According to r2SCAN+rVV10, Ge1 Sr2 Te4 (P21/m) has an electron density of states mass of 0.57 m_e, an effective density of conduction states at 300 K of 1.1e+19 per cm³, a distance to the next conduction band of 0.10 eV, a hole mass of 0.44 m_e, a hole density of states mass of 0.59 m_e and an effective density of valence states at 300 K of 1.1e+19 per cm³.
According to DFT-r2SCAN, Al1 Cu2 Ge1 Y1 (I4mm) has a volume of 16.9 Å³/atom.
At the DFT-r2SCAN level, Ga1 La2 Rh2 (Immm) shows a nearest neighbours (Rh–Ga) of 2.61 Å and a nearest neighbours (La–Rh) of 2.98 Å.
According to DFT-r2SCAN, Ti3Ta2NbC6 (C2/m) has a wavelength (dip in reflectance) of 610 nm and a reflectance (dip in reflectance) of 31 %.